Simulation summary

- CsCr5S8 (C2/m), neutral He interstitial, 28-atom cell: PBEsol (remark: not the ground state) total spin magnetic moment of the cell 30 Bohr magnetons, highest spin magnetic moment among all atomic sites 2.772 Bohr magnetons
- Rb2CdZn2S4 (C2/m), neutral Zn vacancy, 36-atom cell: r²SCAN (remark: doubtful: the moment doesn't fit the electron count, so bands are partly filled on this k-mesh) total spin magnetic moment of the cell 0.502 Bohr magnetons, highest spin magnetic moment among all atomic sites 0.201 Bohr magnetons